- diamond (Fd-3m) with Sb on 3.12% of the C sites (5.5×10²¹ cm⁻³), periodic array of neutral dopants, at the undoped r2SCAN lattice, no spin-orbit coupling: TASK on r²SCAN geometries (remark: not checked against measurements) doping-induced valence band edge shift (aligned at the host cores) 0.270 eV, fraction of spectral weight preserved at the valence band edge 82 %, percentage contribution of antimony to the valence band maximum (VBM) 12 %, energy shift of the bottom of the conduction band on doping, with the cores of the host atoms lined up -0.268 eV, CBM spectral weight 90 %, CBM weight on Sb 17 %